crystal & case & theory & remark & result \\
\hline
gas-phase dissociative ionization e⁻ + InMe(NEtMe) → InMe + NEtMe⁺ (rearranged) + 2 e⁻ & - & PBE0-D3(BJ)//ωB97X-D3(BJ) & not checked against measurements & thermodynamic threshold (T = 0 K) 6.30 eV \\
second intermediate for Si-N bond breaking in wet etching of silicon nitride by aqueous OH⁻ (cluster model Si(NH2)3-NHSi(NH2)3) & 3 further explicit waters, etchant at 1 mol/L, associative path; at this point: adduct & B3LYP-D4/C-PCM & - & Si–N distance to the leaving group 1.760 angstrom; internuclear separation R(Si–O) of the new bond 1.742 angstrom; ∠(new bond, bond to LG) 96 ° \\
Σ7 (21-30) twin boundary in WC-type WC & - & RPBE & not checked against measurements & work of separation 4.23 J m⁻² \\
amorphous Si3N4 with 4.3 NH2 and 4.3 NH per nm² & reaction C4H11N* → C4H8 + H2N* + H* at a full inhibitor layer of butylamine (bound by BuNH2 → C4H11N*; 1.7 per nm²), 1.16 nm² cell & transition-state theory on ωB97M-V//r2SCAN+rVV10 & r2SCAN+rVV10 missed its lab check on layers' densities and losses; its edge-sharing tetrahedra may be unusually reactive; one patch of a glass that a learned potential made; other bonds change too; the slab has a lower form & decadic logarithm of the reverse reaction rate constant, k in s⁻¹, at 250 °C -8.6; Arrhenius-form activation energy for release of the gaseous product from the surface at 250 °C 0.42 eV; log10(k_des/s⁻¹) of the gaseous product at 250 °C 12.1 \\